Computed values

At the r2SCAN+rVV10 level, C7H12CuN5S3 in P21/m shows a mean atomic volume of 10.4 A^3/atom.